We ran r2SCAN + a Boltzmann size-effect model on LuAlSi (space group Cmcm, #63) ((010) top surface, current in that plane and perpendicular to [100], single crystal with fully diffuse surfaces) (remark: not checked against measurements; its bulk resistivity comes from a calculation that missed its lab check) and found that its square-wire resistivity at 295 K (5 nm wide) is 55.9 μΩ cm, its square-wire resistivity at 295 K (10 nm wide) is 34.2 μΩ cm and its square-wire resistivity at 295 K (20 nm wide) is 23.3 μΩ cm.

When TaIr (space group Pmma, #51) ((011) top surface, current in that plane and perpendicular to [01-1], single crystal with fully diffuse surfaces) is calculated with PBEsol + a Boltzmann size-effect model (remark: not checked against measurements; its bulk resistivity comes from a calculation that missed its lab check; the lattice has imaginary phonons at 295 K in one or more functionals), the square-wire resistivity at 295 K (5 nm wide) is 66.0 μΩ cm, the square-wire resistivity at 295 K (10 nm wide) is 55.6 μΩ cm and the square-wire resistivity at 295 K (20 nm wide) is 50.2 μΩ cm.

We ran r2SCAN + a Boltzmann size-effect model on Ta₃B₄ (space group Immm, #71) ((011) top surface, current in that plane and perpendicular to [100], single crystal with fully diffuse surfaces) (remark: not checked against measurements; its bulk resistivity comes from a calculation that missed its lab check) and found that its square-wire resistivity at 295 K (5 nm wide) is 35.8 μΩ cm, its square-wire resistivity at 295 K (10 nm wide) is 23.3 μΩ cm and its square-wire resistivity at 295 K (20 nm wide) is 17.0 μΩ cm.

We ran r2SCAN + a Boltzmann size-effect model on Ni₃Sn₄ (space group C2/m, #12) ((111) top surface, current in that plane and perpendicular to [1-10], single crystal with fully diffuse surfaces) (remark: not checked against measurements; its bulk resistivity comes from a calculation that missed its lab check) and found that its square-wire resistivity at 295 K (5 nm wide) is 41.9 μΩ cm, its square-wire resistivity at 295 K (10 nm wide) is 26.6 μΩ cm and its square-wire resistivity at 295 K (20 nm wide) is 19.0 μΩ cm.